Relaxed structures from a DFT study of the etch step *OH + *OH → *O + H2O(g) (H2O forming from OH and a neighbouring OH; once the site has reacted with 2 HBr) on bare MgO(100)

They can include metastable forms, forms that only their symmetry keeps from distorting, and reference structures, such as a clean host or a free molecule. Many lattices were held, and may come from another functional. Learned potentials proposed many of the starting structures, and made any amorphous part.

A slab (2 Br, 48 Mg and 47 O atoms), relaxed in r2SCAN+rVV10 with the first 32 atoms held:
97
Lattice="11.8655 0 0 0 11.8655 0 0 0 20" pbc="T T F"
O 1.464 1.476 6
O 4.431 1.476 6
O 7.397 1.476 6
O 10.364 1.476 6
Mg 2.948 2.96 6.04
Mg 5.915 2.96 6.04
Mg 8.881 2.96 6.04
Mg 11.847 2.96 6.04
O 1.464 4.442 6
O 4.431 4.442 6
O 7.397 4.442 6
O 10.364 4.442 6
Mg 2.948 5.926 6.04
Mg 5.915 5.926 6.04
Mg 8.881 5.926 6.04
Mg 11.847 5.926 6.04
O 1.464 7.408 6
O 4.431 7.408 6
O 7.397 7.408 6
O 10.364 7.408 6
Mg 2.948 8.892 6.04
Mg 5.915 8.892 6.04
Mg 8.881 8.892 6.04
Mg 11.847 8.892 6.04
O 1.464 10.375 6
O 4.431 10.375 6
O 7.397 10.375 6
O 10.364 10.375 6
Mg 2.948 11.859 6.04
Mg 5.915 11.859 6.04
Mg 8.881 11.859 6.04
Mg 11.847 11.859 6.04
Mg 4.452 1.489 7.991
Mg 1.458 1.48 8.139
Mg 7.398 1.505 8.15
Mg 10.342 1.491 8.124
O 5.881 2.929 8.142
O 8.883 2.959 8.112
O 11.86 2.961 8.115
Mg 7.411 4.434 8.116
Mg 10.343 4.437 8.129
Mg 1.449 4.457 8.113
O 2.95 5.914 8.12
O 5.903 5.934 8.101
O 8.893 5.94 8.095
O 11.852 5.93 8.108
Mg 1.458 7.405 8.115
Mg 4.434 7.401 8.104
Mg 7.408 7.401 8.111
Mg 10.362 7.402 8.107
O 2.944 8.898 8.113
O 5.913 8.899 8.11
O 8.885 8.892 8.105
O 11.846 8.89 8.109
Mg 1.445 10.358 8.11
Mg 4.433 10.372 8.132
Mg 7.415 10.363 8.107
Mg 10.359 10.375 8.115
O 8.877 11.85 8.109
O 11.857 11.855 8.114
O 2.977 0.024 8.172
O 5.874 0.007 8.154
O 2.978 2.928 8.177
Mg 4.462 4.426 8.159
O 7.422 4.539 10.115
Mg 8.896 0.007 10.198
O 7.355 1.425 10.164
O 1.475 1.473 10.223
O 10.372 1.47 10.22
Mg 11.808 2.965 10.194
O 1.438 4.475 10.232
O 10.382 4.455 10.215
Mg 2.953 5.946 10.195
Mg 8.887 5.928 10.198
Mg 11.831 5.931 10.194
Mg 5.935 5.95 10.178
O 1.468 7.407 10.224
O 4.432 7.409 10.218
O 7.4 7.425 10.212
O 10.367 7.413 10.221
Mg 2.946 8.857 10.185
Mg 5.924 8.861 10.183
Mg 8.89 8.88 10.189
Mg 11.831 8.878 10.191
O 1.429 10.337 10.231
O 7.427 10.332 10.223
O 4.427 10.381 10.219
O 10.362 10.374 10.221
Mg 2.813 11.726 10.239
Mg 6.049 11.73 10.23
Mg 11.806 11.859 10.191
Mg 2.83 3.088 10.25
O 4.438 4.421 10.259
Mg 8.903 2.979 10.403
Mg 6.154 3.106 10.516
Br 4.379 1.425 11.716
Br 7.838 3.092 12.851
